With LDA, we obtain for ScAlO3 [R32] a mean electron effective mass of 1.78 electron masses.
Calculations on ordered LaTa0.5Nb0.5O4 [No. 3] (uniaxial [001] strain of -1%) with MACE-MPA-0+D3(BJ) (machine-learned potential) yield a volume of 13.8 Å³ per atom.